Simulation summary

Task: estimate the r2SCAN result for an O atom (bonded to 1 In, 1 Ga and 1 Zn; 3.84 Å from the defect) at interstitial H (charge -1; as H on metal; nearest metals In at 1.8 Å, Zn at 2.0 Å, Zn at 2.4 Å, Zn at 2.5 Å and In at 3.2 Å) in amorphous InGaZnO4 of low density (5.24 g/cm³) (remark: such values missed their lab check; a learned potential made the glass; usually not the lowest form at this charge).
Answer: ¹⁷O quadrupole coupling C_Q (eQV_zz/h) 4.78 MHz and EFG asymmetry parameter η 0.49